First-principles data

formula; space group; case; method; remark; result
Ag3La4Pd; No. 25; neutral silver vacancy (V_Ag) (site 3 of 3), 32-atom simulation cell; r²SCAN; -; "average outward breathing displacement of the defect's nearest neighbours -0.024 Å; greatest distance moved by any host atom 0.095 Å"
AuCu5Sn6; No. 164; antimony atom occupying a tin lattice site (Sb_Sn) (site 2 of 3), 16.7% Sb doping; SCAN; -; density of electronic states g(E) within roughly 0.4 eV on either side of the Fermi level 0.335 states/eV per atom
MoReS3Te; No. 6; neutral lithium at an interstitial site (Li_i), 24-atom simulation cell; r2SCAN+rVV10; -; density of electronic states g(E) within roughly 0.4 eV on either side of the Fermi level 0.386 states/eV per atom
Ag3Cu; P4/mmm; (110) surface, 8.0 Å film; WC; -; surface energy σ 1.38 J m-2
ordered Ga0.2Al0.8P0.4As0.6; No. 160; -; PET-OMAD-S (machine-learned potential); -; "elastic modulus C44 33.45 GPa; ν (Hill average) 0.275; hardness (Vickers, empirical estimate) 5.794 GPa; polycrystalline longitudinal elastic wave velocity v_l 5.920 km/s; aggregate shear-wave velocity V_S 3.297 km/s; elastic-constant Debye temperature T_D 391.0 K"
Nb3Ru; No. 225; -; mBEEF; doubtful: the k-mesh, or the interpolation on it, may be too coarse; density of electronic states g(E) within roughly 0.4 eV on either side of the Fermi level 0.621 states/eV per atom
DyGe2Ni2; No. 139; -; PBEsol+SOC; -; "density of electronic states g(E) within roughly 0.2 eV on either side of the Fermi level 1.798 states/eV per atom; largest atomic spin magnetic moment 4.569 μB; magnitude of the largest atomic orbital magnetic moment 2.677 μB"
Ge3Ir7NiSn; No. 8; -; HSEsol; doubtful: it includes the strain energy of another functional's geometry; enthalpy of mixing ΔH_mix from the C2/m end members Ir7NiGe4 and Ir7NiSn4 18.83 meV/atom
AgHf2Nb; No. 123; neutral hafnium vacancy (V_Hf), 32-atom simulation cell; r²SCAN; -; density of electronic states g(E) within roughly 0.4 eV on either side of the Fermi level 0.962 states/eV per atom
Zr5FePt2; Pbam; (100) surface, 7.2 Å film; LDA; -; work function 2.76 eV
La3Mn2O14Sb3; No. 166; bismuth atom occupying an antimony lattice site (Bi_Sb), 1 in every 6 substituted; r²SCAN; -; "cell length a 7.533 Å; c lattice constant 17.95 Å; average bond length at the dopant site (6 nearest neighbors) 2.376 Å; per-atom volume change ΔV/V_0 -0.262 %"
Chevrel-phase Mo6NpSe8; No. 148; -; r²SCAN; -; "density of electronic states g(E) within roughly 0.4 eV on either side of the Fermi level 0.390 states/eV per atom; spin polarisation near the Fermi level 34.77 %; largest atomic spin magnetic moment 3.485 μB"
BiIO2Ra; No. 63; -; PBEsol; -; "cell length a 6.153 Å; b-axis lattice constant 14.31 Å; c lattice constant 5.874 Å; ρ 7.627 g cm⁻³; average distance from each atom to its closest neighbor 2.595 Å; minimum distance between any two atoms 2.221 Å"
GaI4Na3; No. 139; neutral sodium vacancy (V_Na) (site 1 of 2), 32-atom supercell, referenced to the pure elements; vdW-DF-C09; doubtful: it includes the strain energy of another functional's geometry; formation enthalpy 2.80 eV
InRhSrZn; No. 160; platinum atom occupying a rhodium lattice site (Pt_Rh), 1 in every 8 substituted; r²SCAN; -; energy of substitution -0.88 eV
Pd3Ru3Ta2; No. 47; indium atom occupying a palladium lattice site (In_Pd) (next to 2 Pd, 6 Ru and 4 Ta), 1 in every 12 substituted; MACE-MPA-0 (machine-learned potential); -; energy of substitution 0.76 eV